Relaxed structures from a DFT study of these cases:
- HfCl4 adsorbed on a full inhibitor layer of isopropanol (bound by iPrOH + OH* → C3H7O* + H2O; 5.0 per nm²) on amorphous HfO2 with 6.7 OH per nm²
- the reaction [C3H7O]* + HfCl4 → Cl* + [C3H7O]HfCl3 at a full inhibitor layer of isopropanol (bound by iPrOH + OH* → C3H7O* + H2O; 5.0 per nm²) on amorphous HfO2 with 6.7 OH per nm²
- the reaction HfCl4 → HfCl3* + Cl* at a full inhibitor layer of isopropanol (bound by iPrOH + OH* → C3H7O* + H2O; 5.0 per nm²) on amorphous HfO2 with 6.7 OH per nm²
- the reaction O-H* + HfCl4 → O-HfCl3* + HCl at a full inhibitor layer of isopropanol (bound by iPrOH + OH* → C3H7O* + H2O; 5.0 per nm²) on amorphous HfO2 with 6.7 OH per nm²
- HfCl4 adsorbed on a full inhibitor layer of isopropanol (bound by iPrOH + OH* → C3H7O* + H2O; 5.0 per nm²), less one molecule per cell, on amorphous HfO2 with 6.7 OH per nm²
- the reaction HfCl4 → HfCl3* + Cl* at a full inhibitor layer of isopropanol (bound by iPrOH + OH* → C3H7O* + H2O; 5.0 per nm²), less one molecule per cell, on amorphous HfO2 with 6.7 OH per nm²
- the reaction [C3H7O]* + HfCl4 → Cl* + [C3H7O]HfCl3 at a full inhibitor layer of isopropanol (bound by iPrOH + OH* → C3H7O* + H2O; 5.0 per nm²), less one molecule per cell, on amorphous HfO2 with 6.7 OH per nm²
- the reaction O-H* + HfCl4 → O-HfCl3* + HCl at a full inhibitor layer of isopropanol (bound by iPrOH + OH* → C3H7O* + H2O; 5.0 per nm²), less one molecule per cell, on amorphous HfO2 with 6.7 OH per nm²

They can include metastable forms and reference structures, such as a clean host or a free molecule. Learned potentials proposed many of the starting structures, and made any amorphous part.

A slab (C15Cl4H44Hf29O63), relaxed in r2SCAN+rVV10 with the first 49 atoms held:
155
Lattice="11.0452 0 0 -0.3012 10.8186 0 0 0 30" pbc="T T F"
H 3.936 6.808 6
O 4.147 7.473 6.655
H 0.503 1.544 7.021
H 2.618 3.776 7.005
O 1.034 0.885 7.479
O 1.971 3.436 7.627
H 6.892 8.544 7.691
O 1.544 9.102 7.87
O 9.528 8.735 8.066
Hf 3.057 7.979 8.209
H 4.377 10.627 8.22
O 2.018 6.307 8.3
O 4.565 9.685 8.312
O 6.901 8.257 8.61
Hf -0.088 9.996 8.559
O 10.165 4.413 8.75
Hf 2.333 1.742 8.914
O 4.261 1.958 8.916
Hf 1.026 4.792 8.981
H 6.879 6.044 8.958
O 9.872 0.572 9.287
O 6.962 5.309 9.578
O 7.571 2.533 9.751
Hf 8.725 8.243 9.782
O 1.72 0.124 9.932
Hf 5.617 9.168 10.042
O 1.548 3.061 10.13
Hf 8.717 4.309 10.109
O 3.958 7.954 10.117
Hf 5.618 2.347 10.356
O 9.403 6.454 10.389
O 10.53 9.066 10.431
O 5.564 0.263 10.567
Hf 8.797 1.012 10.78
O 7.66 9.826 10.836
O 0.983 5.385 10.872
O 5.046 4.194 10.951
O 6.887 7.56 10.973
O 9.74 2.813 11.216
Hf 6.206 5.764 11.69
O 1.466 8.172 11.661
Hf 0.733 10.249 11.7
Hf -0.152 6.857 11.828
Hf 0.517 3.438 11.92
O 7.726 4.499 11.956
O 4.279 2.079 12.061
O 6.846 1.814 12.203
Hf 3.387 7.977 12.179
O 5.192 9.052 12.168
O 9.965 0.175 12.263
O 0.995 1.489 12.349
O 4.173 6.114 12.348
O 2.787 10.182 12.546
Hf 5.152 0.298 12.633
O 10.279 5.034 12.583
Hf 4.042 3.972 12.818
O 9.405 8.1 12.788
Hf 7.374 8.681 12.751
O 2.08 3.962 13.162
O 6.744 6.882 13.481
O 6.7 10.46 13.473
Hf 7.473 3.143 13.592
O 5.797 4.295 13.637
O 0.451 9.911 13.728
O 0.395 6.865 13.888
Hf 10.787 1.069 13.99
O -0.06 3.156 14.216
O 3.025 8.118 14.238
O 8.861 1.749 14.274
O 4.435 0.106 14.523
Hf 10.239 5.149 14.562
Hf 10.149 8.611 14.731
O 8.289 4.71 14.846
O 7.929 8.76 14.845
Hf 2.248 10.09 14.767
O 6.54 1.864 15.024
O 3.873 2.818 15.017
H 5.729 4.953 15.016
Hf 7.901 0.145 15.122
O 1.557 1.217 15.089
Hf 1.866 3.332 15.143
O 3.225 5.206 15.12
Hf 1.923 6.799 15.329
Hf 7.471 6.666 15.412
O 9.619 10.527 15.386
O 9.504 6.838 15.589
O 0.762 5.054 15.793
O 0.98 8.605 15.835
O 5.837 5.402 15.924
Hf 4.879 1.417 16.001
O 3.158 10.719 16.721
O 6.202 10.749 16.672
Hf 4.153 4.783 16.939
H 7.775 3.471 17.028
H 6.022 9.842 16.958
H 10.731 3.34 17.143
O 2.456 3.469 17.215
O 2.917 6.581 17.158
O 7.116 7.464 17.196
O 5.216 2.897 17.492
H 7.855 1.786 17.604
H 9.53 8.695 17.666
H 0.709 10.754 17.665
H 0.416 1.859 17.809
C 7.647 2.819 17.894
C 0.218 2.916 17.997
H 2.833 7.013 18.008
H 9.398 6.222 18.062
H 3.795 8.698 18.148
H 1.222 9.145 18.144
H 8.172 9.75 18.122
C 2.83 10.604 18.107
C 1.512 3.653 18.294
C 1.38 10.207 18.328
H 1.301 4.728 18.366
C 7.798 7.629 18.419
C 8.719 8.842 18.386
C 6.261 2.958 18.495
H 3.294 0.774 18.56
H 8.383 3.099 18.65
H 7.919 5.498 18.725
O 4.541 5.327 18.785
C 8.578 6.367 18.773
C 3.775 9.605 18.757
H 4.796 9.984 18.813
H 10.599 2.986 18.859
H 6.18 3.949 18.943
H 6.133 0.915 19.173
H 7.041 7.8 19.201
H 9.176 8.997 19.366
H 1.099 10.435 19.363
H 4.95 7.206 19.458
C 6.005 1.923 19.573
H 2.17 2.063 19.589
C 2.113 3.152 19.594
H 3.112 3.558 19.746
C 4.59 6.244 19.848
H 9 6.431 19.779
H 2.461 6.815 19.787
H 3.453 9.354 19.77
H 4.996 2.022 19.978
H 6.719 2.049 20.39
H 1.48 3.45 20.435
H 6.57 5.634 20.484
C 3.219 6.456 20.488
Cl 10.106 0.847 20.936
H 2.852 5.523 20.917
C 5.572 5.753 20.904
H 5.243 4.787 21.295
H 3.291 7.195 21.289
Cl 0.116 8.159 21.474
H 5.632 6.46 21.735
Cl 2.666 0.323 22.041
Hf 0.201 10.355 22.164
Cl 10.584 10.443 24.363

A slab (C15Cl4H44Hf29O63), relaxed in r2SCAN+rVV10 with the first 49 atoms held:
155
Lattice="11.0452 0 0 -0.3012 10.8186 0 0 0 30" pbc="T T F"
H 3.936 6.808 6
O 4.147 7.473 6.655
H 0.503 1.544 7.021
H 2.618 3.776 7.005
O 1.034 0.885 7.479
O 1.971 3.436 7.627
H 6.892 8.544 7.691
O 1.544 9.102 7.87
O 9.528 8.735 8.066
Hf 3.057 7.979 8.209
H 4.377 10.627 8.22
O 2.018 6.307 8.3
O 4.565 9.685 8.312
O 6.901 8.257 8.61
Hf -0.088 9.996 8.559
O 10.165 4.413 8.75
Hf 2.333 1.742 8.914
O 4.261 1.958 8.916
Hf 1.026 4.792 8.981
H 6.879 6.044 8.958
O 9.872 0.572 9.287
O 6.962 5.309 9.578
O 7.571 2.533 9.751
Hf 8.725 8.243 9.782
O 1.72 0.124 9.932
Hf 5.617 9.168 10.042
O 1.548 3.061 10.13
Hf 8.717 4.309 10.109
O 3.958 7.954 10.117
Hf 5.618 2.347 10.356
O 9.403 6.454 10.389
O 10.53 9.066 10.431
O 5.564 0.263 10.567
Hf 8.797 1.012 10.78
O 7.66 9.826 10.836
O 0.983 5.385 10.872
O 5.046 4.194 10.951
O 6.887 7.56 10.973
O 9.74 2.813 11.216
Hf 6.206 5.764 11.69
O 1.466 8.172 11.661
Hf 0.733 10.249 11.7
Hf -0.152 6.857 11.828
Hf 0.517 3.438 11.92
O 7.726 4.499 11.956
O 4.279 2.079 12.061
O 6.846 1.814 12.203
Hf 3.387 7.977 12.179
O 5.192 9.052 12.168
O 9.956 0.167 12.267
O 0.979 1.481 12.343
O 4.168 6.107 12.335
O 2.794 10.179 12.542
Hf 5.143 0.297 12.637
O 10.286 5.027 12.581
Hf 4.027 4.003 12.777
O 9.402 8.092 12.784
Hf 7.372 8.679 12.751
O 2.087 3.875 13.172
O 6.731 6.871 13.476
O 6.692 10.453 13.477
Hf 7.46 3.122 13.609
O 5.761 4.24 13.65
O 0.454 9.905 13.727
O 0.402 6.859 13.881
Hf 10.787 1.066 13.991
O -0.071 3.153 14.241
O 3.034 8.114 14.232
O 8.857 1.736 14.273
O 4.419 0.139 14.529
Hf 10.237 5.144 14.559
Hf 10.157 8.596 14.726
O 8.282 4.702 14.835
O 7.926 8.747 14.838
Hf 2.244 10.093 14.776
H 5.729 4.93 15.006
Hf 7.907 0.124 15.125
O 1.56 1.212 15.083
O 6.545 1.831 15.056
O 3.207 5.159 15.06
Hf 1.856 3.337 15.189
O 3.87 2.832 15.317
Hf 1.946 6.789 15.332
Hf 7.463 6.649 15.408
O 9.625 10.513 15.385
O 9.497 6.829 15.579
O 0.76 5.07 15.793
O 0.983 8.588 15.835
O 5.837 5.377 15.915
Hf 4.916 1.339 16.086
O 3.143 10.668 16.73
O 6.234 10.672 16.696
Hf 4.158 4.659 16.894
H 6.097 9.756 16.979
H 7.788 3.41 17.123
O 3.019 6.546 17.102
O 7.133 7.455 17.196
O 2.353 3.504 17.288
H 10.631 3.679 17.314
H 0.935 0.282 17.485
O 5.247 2.82 17.565
H 9.47 8.763 17.631
H 7.857 1.714 17.662
H 3.038 7.015 17.936
H 0.137 2.143 18.029
C 7.66 2.743 17.977
H 9.497 6.242 17.974
H 0.964 9.459 18.024
C 2.682 10.759 18.086
C 0.088 3.225 18.168
C 1.191 10.509 18.212
H 8.126 9.72 18.289
H 3.195 0.967 18.426
C 1.474 3.802 18.39
C 7.839 7.564 18.411
C 8.716 8.809 18.422
H 1.391 4.894 18.462
C 6.273 2.88 18.579
H 8.045 5.423 18.585
H 3.244 8.77 18.628
H 8.402 2.996 18.735
O 4.552 5.214 18.747
C 8.669 6.313 18.685
H 4.547 9.942 18.85
C 3.471 9.788 18.945
H 10.522 3.422 19.05
H 6.185 3.867 19.031
H 6.157 0.828 19.239
H 7.097 7.665 19.216
H 0.853 10.773 19.218
H 4.944 7.15 19.268
H 9.269 8.883 19.365
C 6.009 1.833 19.643
H 2.003 2.155 19.677
C 2.068 3.245 19.674
C 4.619 6.206 19.738
H 9.083 6.332 19.697
H 2.461 6.641 19.718
H 3.11 3.544 19.78
H 4.992 1.915 20.029
H 3.201 9.886 20
H 6.638 5.685 20.346
C 3.272 6.437 20.422
H 6.706 1.964 20.475
H 1.507 3.616 20.536
Cl 9.723 0.95 20.725
C 5.65 5.81 20.789
H 2.986 5.555 20.998
H 3.341 7.286 21.106
H 5.355 4.862 21.248
Cl 6.439 9.497 21.371
H 5.718 6.567 21.573
Cl 9.966 8.275 22.124
Hf 8.556 10.099 22.055
Cl 8.684 0.115 24.189

A slab (C15Cl4H44Hf29O63), relaxed in r2SCAN+rVV10 with the first 49 atoms held:
155
Lattice="11.0452 0 0 -0.3012 10.8186 0 0 0 30" pbc="T T F"
H 3.936 6.808 6
O 4.147 7.473 6.655
H 0.503 1.544 7.021
H 2.618 3.776 7.005
O 1.034 0.885 7.479
O 1.971 3.436 7.627
H 6.892 8.544 7.691
O 1.544 9.102 7.87
O 9.528 8.735 8.066
Hf 3.057 7.979 8.209
H 4.377 10.627 8.22
O 2.018 6.307 8.3
O 4.565 9.685 8.312
O 6.901 8.257 8.61
Hf -0.088 9.996 8.559
O 10.165 4.413 8.75
Hf 2.333 1.742 8.914
O 4.261 1.958 8.916
Hf 1.026 4.792 8.981
H 6.879 6.044 8.958
O 9.872 0.572 9.287
O 6.962 5.309 9.578
O 7.571 2.533 9.751
Hf 8.725 8.243 9.782
O 1.72 0.124 9.932
Hf 5.617 9.168 10.042
O 1.548 3.061 10.13
Hf 8.717 4.309 10.109
O 3.958 7.954 10.117
Hf 5.618 2.347 10.356
O 9.403 6.454 10.389
O 10.53 9.066 10.431
O 5.564 0.263 10.567
Hf 8.797 1.012 10.78
O 7.66 9.826 10.836
O 0.983 5.385 10.872
O 5.046 4.194 10.951
O 6.887 7.56 10.973
O 9.74 2.813 11.216
Hf 6.206 5.764 11.69
O 1.466 8.172 11.661
Hf 0.733 10.249 11.7
Hf -0.152 6.857 11.828
Hf 0.517 3.438 11.92
O 7.726 4.499 11.956
O 4.279 2.079 12.061
O 6.846 1.814 12.203
Hf 3.387 7.977 12.179
O 5.192 9.052 12.168
O 9.943 0.166 12.261
O 0.977 1.478 12.332
O 4.177 6.118 12.329
O 2.783 10.177 12.541
Hf 5.163 0.311 12.637
O 10.26 5.031 12.558
Hf 4.05 4.02 12.799
O 9.388 8.111 12.777
Hf 7.361 8.66 12.779
O 2.095 3.895 13.188
O 6.771 6.83 13.511
O 6.697 10.44 13.495
Hf 7.402 3.143 13.619
O 5.761 4.283 13.667
O 0.435 9.896 13.721
O 0.402 6.845 13.866
Hf 10.736 1.057 13.96
O 10.94 3.136 14.166
O 3.008 8.112 14.222
O 8.821 1.747 14.308
O 4.404 0.118 14.52
Hf 10.209 5.128 14.522
Hf 10.126 8.592 14.706
Hf 2.235 10.052 14.747
O 8.235 4.692 14.876
O 7.911 8.718 14.904
O 6.472 1.839 14.998
O 3.352 5.253 15.04
Hf 7.878 0.147 15.148
O 1.512 1.211 15.057
Hf 1.807 3.251 15.136
O 3.856 2.882 15.309
Hf 1.936 6.769 15.321
O 9.598 10.519 15.346
Hf 7.42 6.564 15.442
O 9.45 6.804 15.455
O 0.778 5.028 15.689
O 0.971 8.547 15.817
Hf 4.882 1.313 16.074
Cl 5.358 8.079 16.566
O 6.013 5.436 16.749
O 3.049 10.708 16.685
O 6.54 0.04 16.763
Hf 4.119 4.583 16.776
H 5.998 9.949 17.037
H 10.453 3.607 17.066
O 2.288 3.458 17.213
O 2.808 6.309 17.183
H 9.801 9.106 17.213
H 0.761 0.162 17.263
H 7.644 3.506 17.305
H 0.081 2.015 17.498
H 10.757 6.712 17.459
O 5.107 2.761 17.586
O 7.982 6.862 17.596
H 7.802 1.78 17.726
C -0.057 3.046 17.832
H 8.197 9.424 17.917
C 2.796 0 18.011
H 0.873 9.425 17.967
C 7.519 2.766 18.097
H 2.678 6.654 18.068
C 9.165 8.95 18.081
C 1.018 10.499 18.064
C 1.277 3.669 18.215
H 2.955 1.04 18.327
H 1.142 4.75 18.317
C 10.269 6.686 18.43
C 8.992 7.495 18.436
Hf 6.214 6.509 18.52
H 3.148 8.869 18.537
C 6.103 2.767 18.643
H 10.348 3.017 18.714
H 10.052 5.649 18.691
H 8.193 3.02 18.915
O 4.53 5.367 18.937
H 9.65 9.467 18.911
C 3.255 9.887 18.92
H 4.315 10.114 18.942
H 0.91 0.003 19.025
H 6.127 0.669 19.175
H 5.949 3.695 19.18
H -0.094 7.088 19.185
H 1.573 1.993 19.546
C 1.757 3.067 19.522
H 8.597 7.465 19.454
C 5.869 1.632 19.617
H 2.826 3.229 19.626
Cl 6.126 8.56 19.807
H 2.738 7.278 19.864
H 2.875 9.927 19.944
H 4.832 1.609 19.956
H 2.013 5.649 19.997
Cl 7.45 5.361 20.309
C 4.158 5.7 20.315
H 1.235 3.515 20.37
C 2.777 6.319 20.388
H 6.509 1.771 20.492
H 4.867 6.478 20.639
H 3.528 3.828 21.247
H 5.286 4.048 21.154
C 4.335 4.552 21.296
H 9.403 5.519 21.297
H 2.527 6.527 21.429
Cl 10.551 5.482 21.906
H 4.338 4.974 22.303

A slab (C15Cl3H43Hf29O63), relaxed in r2SCAN+rVV10 with the first 49 atoms held:
153
Lattice="11.0452 0 0 -0.3012 10.8186 0 0 0 30" pbc="T T F"
H 3.936 6.808 6
O 4.147 7.473 6.655
H 0.503 1.544 7.021
H 2.618 3.776 7.005
O 1.034 0.885 7.479
O 1.971 3.436 7.627
H 6.892 8.544 7.691
O 1.544 9.102 7.87
O 9.528 8.735 8.066
Hf 3.057 7.979 8.209
H 4.377 10.627 8.22
O 2.018 6.307 8.3
O 4.565 9.685 8.312
O 6.901 8.257 8.61
Hf -0.088 9.996 8.559
O 10.165 4.413 8.75
Hf 2.333 1.742 8.914
O 4.261 1.958 8.916
Hf 1.026 4.792 8.981
H 6.879 6.044 8.958
O 9.872 0.572 9.287
O 6.962 5.309 9.578
O 7.571 2.533 9.751
Hf 8.725 8.243 9.782
O 1.72 0.124 9.932
Hf 5.617 9.168 10.042
O 1.548 3.061 10.13
Hf 8.717 4.309 10.109
O 3.958 7.954 10.117
Hf 5.618 2.347 10.356
O 9.403 6.454 10.389
O 10.53 9.066 10.431
O 5.564 0.263 10.567
Hf 8.797 1.012 10.78
O 7.66 9.826 10.836
O 0.983 5.385 10.872
O 5.046 4.194 10.951
O 6.887 7.56 10.973
O 9.74 2.813 11.216
Hf 6.206 5.764 11.69
O 1.466 8.172 11.661
Hf 0.733 10.249 11.7
Hf -0.152 6.857 11.828
Hf 0.517 3.438 11.92
O 7.726 4.499 11.956
O 4.279 2.079 12.061
O 6.846 1.814 12.203
Hf 3.387 7.977 12.179
O 5.192 9.052 12.168
O 9.944 0.167 12.26
O 0.977 1.478 12.331
O 4.177 6.118 12.33
O 2.782 10.176 12.541
Hf 5.167 0.312 12.637
O 10.26 5.031 12.558
Hf 4.05 4.02 12.797
O 9.388 8.11 12.776
Hf 7.362 8.659 12.78
O 2.096 3.894 13.185
O 6.772 6.829 13.512
O 6.699 10.44 13.494
Hf 7.403 3.144 13.62
O 5.76 4.282 13.667
O 0.435 9.896 13.721
O 0.402 6.844 13.865
Hf 10.737 1.058 13.96
O 10.942 3.137 14.166
O 3.007 8.111 14.221
O 8.822 1.748 14.307
O 4.404 0.117 14.518
Hf 10.207 5.127 14.523
Hf 10.126 8.592 14.706
Hf 2.236 10.052 14.744
O 8.235 4.689 14.878
O 7.913 8.72 14.902
O 6.473 1.839 14.999
O 3.345 5.243 15.04
Hf 7.879 0.147 15.147
O 1.515 1.213 15.057
Hf 1.81 3.256 15.134
O 3.858 2.879 15.315
Hf 1.934 6.769 15.322
O 9.6 10.521 15.346
Hf 7.418 6.565 15.447
O 9.45 6.804 15.456
O 0.775 5.029 15.692
O 0.971 8.546 15.819
Hf 4.885 1.308 16.074
Cl 5.364 8.064 16.553
O 3.049 10.704 16.684
O 6.539 0.031 16.76
Hf 4.124 4.581 16.777
O 6.02 5.421 16.758
H 5.994 9.936 17.022
H 10.433 3.627 17.089
O 2.289 3.46 17.216
O 2.808 6.308 17.181
H 9.827 9.09 17.209
H 0.759 0.151 17.253
H 7.631 3.467 17.252
H 0.095 2.029 17.438
H 10.74 6.656 17.491
O 5.105 2.754 17.59
O 7.985 6.865 17.592
H 7.82 1.763 17.745
C -0.057 3.042 17.821
H 8.209 9.425 17.878
C 2.794 0.009 18.007
H 0.876 9.426 17.98
C 7.525 2.76 18.076
H 2.73 6.694 18.055
C 9.173 8.95 18.066
C 1.017 10.502 18.062
C 1.273 3.671 18.21
H 2.948 1.052 18.312
H 1.136 4.752 18.309
C 8.986 7.502 18.438
Hf 6.236 6.48 18.544
C 10.256 6.681 18.465
C 6.114 2.766 18.634
H 3.147 8.884 18.562
H 10.358 2.958 18.707
H 10.027 5.661 18.777
H 8.201 3.062 18.874
O 4.522 5.365 18.94
H 9.644 9.478 18.897
C 3.256 9.909 18.927
H 4.316 10.134 18.94
H 0.904 0.018 19.017
H 6.142 0.672 19.186
H 5.969 3.699 19.166
H -0.098 7.116 19.193
H 1.58 1.997 19.543
C 1.753 3.072 19.52
H 8.578 7.487 19.451
C 5.889 1.639 19.621
H 2.82 3.246 19.628
Cl 6.108 8.549 19.804
H 2.734 7.273 19.886
H 4.854 1.62 19.969
H 2.014 5.643 19.98
H 2.881 9.965 19.953
Cl 7.475 5.367 20.303
C 4.155 5.691 20.318
H 1.226 3.514 20.369
C 2.771 6.307 20.395
H 6.536 1.788 20.489
H 4.861 6.471 20.643
H 5.296 4.042 21.141
H 3.539 3.813 21.256
C 4.344 4.541 21.296
H 2.516 6.495 21.44
H 4.359 4.962 22.304

A slab (C15H44Hf28O63), relaxed in r2SCAN+rVV10 with the first 49 atoms held:
150
Lattice="11.0452 0 0 -0.3012 10.8186 0 0 0 30" pbc="T T F"
H 3.936 6.808 6
O 4.147 7.473 6.655
H 0.503 1.544 7.021
H 2.618 3.776 7.005
O 1.034 0.885 7.479
O 1.971 3.436 7.627
H 6.892 8.544 7.691
O 1.544 9.102 7.87
O 9.528 8.735 8.066
Hf 3.057 7.979 8.209
H 4.377 10.627 8.22
O 2.018 6.307 8.3
O 4.565 9.685 8.312
O 6.901 8.257 8.61
Hf -0.088 9.996 8.559
O 10.165 4.413 8.75
Hf 2.333 1.742 8.914
O 4.261 1.958 8.916
Hf 1.026 4.792 8.981
H 6.879 6.044 8.958
O 9.872 0.572 9.287
O 6.962 5.309 9.578
O 7.571 2.533 9.751
Hf 8.725 8.243 9.782
O 1.72 0.124 9.932
Hf 5.617 9.168 10.042
O 1.548 3.061 10.13
Hf 8.717 4.309 10.109
O 3.958 7.954 10.117
Hf 5.618 2.347 10.356
O 9.403 6.454 10.389
O 10.53 9.066 10.431
O 5.564 0.263 10.567
Hf 8.797 1.012 10.78
O 7.66 9.826 10.836
O 0.983 5.385 10.872
O 5.046 4.194 10.951
O 6.887 7.56 10.973
O 9.74 2.813 11.216
Hf 6.206 5.764 11.69
O 1.466 8.172 11.661
Hf 0.733 10.249 11.7
Hf -0.152 6.857 11.828
Hf 0.517 3.438 11.92
O 7.726 4.499 11.956
O 4.279 2.079 12.061
O 6.846 1.814 12.203
Hf 3.387 7.977 12.179
O 5.192 9.052 12.168
O 9.97 0.179 12.262
O 1 1.491 12.353
O 4.172 6.117 12.354
Hf 5.152 0.299 12.634
O 10.277 5.031 12.58
O 2.787 10.185 12.552
Hf 4.044 3.963 12.826
O 9.403 8.108 12.799
Hf 7.369 8.671 12.758
O 2.074 3.992 13.161
O 6.753 6.875 13.475
O 6.702 10.456 13.477
Hf 7.465 3.153 13.588
O 5.796 4.314 13.642
O 0.451 9.914 13.729
O 0.403 6.859 13.879
Hf 10.786 1.068 13.989
O -0.055 3.151 14.21
O 3.025 8.119 14.239
O 8.858 1.754 14.278
O 4.441 0.1 14.528
Hf 10.246 5.144 14.559
Hf 10.152 8.615 14.733
O 8.292 4.714 14.846
Hf 2.25 10.093 14.771
O 3.863 2.803 14.932
O 7.907 8.746 14.882
O 6.528 1.873 15.007
H 5.681 5.034 15.036
Hf 7.89 0.158 15.123
O 1.559 1.211 15.092
Hf 1.871 3.332 15.131
O 3.221 5.203 15.152
Hf 1.917 6.803 15.321
Hf 7.498 6.657 15.426
O 9.608 10.525 15.384
O 9.528 6.835 15.576
O 0.764 5.045 15.794
O 0.974 8.607 15.829
O 5.802 5.479 15.939
Hf 4.863 1.446 15.984
O 6.498 0.001 16.684
O 3.179 10.718 16.733
H 7.757 3.602 16.909
Hf 4.129 4.839 16.98
H 6.007 9.942 17.037
H 10.742 3.225 17.111
O 2.484 3.452 17.204
O 2.904 6.635 17.157
O 7.353 7.267 17.315
O 5.224 2.965 17.448
H 7.918 1.94 17.528
H 0.537 1.753 17.645
H 8.606 9.643 17.694
C 7.672 2.972 17.794
H 0.746 10.651 17.774
C 0.265 2.771 17.926
H 9.321 7.296 17.901
H 2.814 7.081 17.999
H 1.354 9.057 18.145
C 2.886 10.589 18.127
H 3.971 8.729 18.203
C 1.513 3.567 18.271
C 8.329 7.577 18.289
C 6.296 3.077 18.423
H 1.25 4.629 18.355
C 1.466 10.113 18.39
H 8.412 3.305 18.526
H 3.305 0.768 18.571
C 8.349 9.069 18.587
H 10.649 2.719 18.792
C 3.899 9.655 18.779
H 4.893 10.102 18.817
H 6.2 4.074 18.854
O 4.421 5.341 18.853
H 7.371 9.397 18.95
H 6.254 1.045 19.131
H 7.998 5.708 19.309
H 9.095 9.3 19.352
H 1.216 10.266 19.443
C 6.093 2.052 19.521
H 2.175 1.989 19.59
C 2.106 3.078 19.581
C 8.067 6.771 19.55
H 3.096 3.501 19.74
H 2.447 7.127 19.751
H 4.944 7.062 19.805
H 3.607 9.415 19.804
H 5.086 2.119 19.938
C 4.399 6.13 20.015
H 7.124 7.082 20.005
H 6.811 2.219 20.328
H 8.867 6.914 20.281
H 1.459 3.376 20.41
C 2.98 6.487 20.458
H 2.388 5.582 20.606
H 6.124 5.117 20.845
C 5.112 5.389 21.141
H 4.568 4.475 21.392
H 3.015 7.033 21.403
H 5.172 6.012 22.037

A slab (C15Cl4H44Hf29O63), relaxed in r2SCAN+rVV10 with the first 49 atoms held:
155
Lattice="11.0452 0 0 -0.3012 10.8186 0 0 0 30" pbc="T T F"
H 3.936 6.808 6
O 4.147 7.473 6.655
H 0.503 1.544 7.021
H 2.618 3.776 7.005
O 1.034 0.885 7.479
O 1.971 3.436 7.627
H 6.892 8.544 7.691
O 1.544 9.102 7.87
O 9.528 8.735 8.066
Hf 3.057 7.979 8.209
H 4.377 10.627 8.22
O 2.018 6.307 8.3
O 4.565 9.685 8.312
O 6.901 8.257 8.61
Hf -0.088 9.996 8.559
O 10.165 4.413 8.75
Hf 2.333 1.742 8.914
O 4.261 1.958 8.916
Hf 1.026 4.792 8.981
H 6.879 6.044 8.958
O 9.872 0.572 9.287
O 6.962 5.309 9.578
O 7.571 2.533 9.751
Hf 8.725 8.243 9.782
O 1.72 0.124 9.932
Hf 5.617 9.168 10.042
O 1.548 3.061 10.13
Hf 8.717 4.309 10.109
O 3.958 7.954 10.117
Hf 5.618 2.347 10.356
O 9.403 6.454 10.389
O 10.53 9.066 10.431
O 5.564 0.263 10.567
Hf 8.797 1.012 10.78
O 7.66 9.826 10.836
O 0.983 5.385 10.872
O 5.046 4.194 10.951
O 6.887 7.56 10.973
O 9.74 2.813 11.216
Hf 6.206 5.764 11.69
O 1.466 8.172 11.661
Hf 0.733 10.249 11.7
Hf -0.152 6.857 11.828
Hf 0.517 3.438 11.92
O 7.726 4.499 11.956
O 4.279 2.079 12.061
O 6.846 1.814 12.203
Hf 3.387 7.977 12.179
O 5.192 9.052 12.168
O 10.006 0.183 12.194
O 1.027 1.495 12.305
O 4.217 6.131 12.36
O 10.241 5.043 12.535
O 2.823 10.189 12.528
Hf 5.17 0.291 12.656
Hf 7.367 8.69 12.709
Hf 4.049 3.96 12.838
O 9.337 8.183 12.89
O 2.085 4.019 13.147
Hf 7.447 3.145 13.602
O 5.8 4.333 13.644
O 6.847 6.948 13.602
O 6.745 10.353 13.622
O 0.472 9.887 13.703
Hf 10.789 1.08 13.919
O 0.376 6.869 13.859
O -0.061 3.158 14.138
O 8.857 1.782 14.213
O 2.981 8.116 14.212
O 4.45 0.097 14.533
Hf 10.199 5.144 14.505
Hf 2.252 10.091 14.737
Hf 10.186 8.605 14.818
O 8.261 4.643 14.876
O 1.546 1.235 15.002
O 3.849 2.789 14.965
O 6.521 1.916 15.104
Hf 1.847 3.325 15.122
Hf 7.932 0.289 15.25
O 3.252 5.2 15.175
O 9.622 10.529 15.182
H 5.786 4.603 15.28
Hf 1.923 6.761 15.315
O 9.401 6.797 15.429
Hf 7.382 6.482 15.526
O 0.737 5.051 15.689
O 7.947 8.839 15.704
O 0.945 8.574 15.836
Hf 4.808 1.434 16.042
O 5.917 5.029 16.171
H 5.406 9.816 16.211
Cl 5.294 7.767 16.495
O 5.97 10.517 16.595
O 3.025 10.735 16.664
H 10.585 3.57 17.108
Hf 4.019 4.786 17.082
O 2.271 3.48 17.202
O 2.634 6.477 17.232
H 1.019 1.068 17.291
H 0.402 10.157 17.378
H 10.649 5.789 17.478
Cl 8.58 0.765 17.637
O 7.866 7 17.622
O 4.831 2.768 17.654
Hf 7.44 9.016 17.728
C 1.208 0.17 17.862
H 2.761 7.109 17.943
H 7.408 3 17.997
H 8.5 5.11 18.02
C 2.387 10.725 17.964
C -0.065 3.269 18.079
H 10.405 7.427 18.064
H 10.874 2.196 18.181
C 1.361 3.743 18.321
C 10.203 6.382 18.268
H 1.92 8.68 18.271
H 1.351 4.828 18.44
C 8.709 6.107 18.422
H 3.159 0.717 18.526
H 6.657 4.464 18.645
H 3.655 9.07 18.571
H 5.983 0.623 18.691
C 2.626 9.41 18.676
C 6.83 3.408 18.825
H 10.337 3.725 18.835
H 0.776 0.268 18.859
O 4.264 5.302 18.927
C 5.502 2.707 18.953
H 10.71 6.139 19.205
Cl 9.317 9.228 19.214
C 5.596 1.291 19.453
H 1.895 2.014 19.498
C 1.898 3.098 19.585
H 4.88 3.279 19.637
Cl 6.01 8.993 19.645
H 7.41 3.3 19.744
H 2.194 6.922 19.748
H 2.411 9.52 19.742
H 4.633 0.907 19.789
H 2.907 3.438 19.807
H 7.167 6.109 19.93
C 8.253 6.146 19.869
H 4.72 6.965 19.994
C 4.169 6.033 20.141
H 6.285 1.236 20.297
H 1.253 3.365 20.425
H 8.663 5.282 20.397
H 8.596 7.051 20.364
C 2.73 6.369 20.519
H 2.163 5.465 20.741
H 5.826 4.936 21.026
C 4.819 5.259 21.283
H 2.735 6.992 21.415
H 4.227 4.379 21.546
H 4.883 5.898 22.166
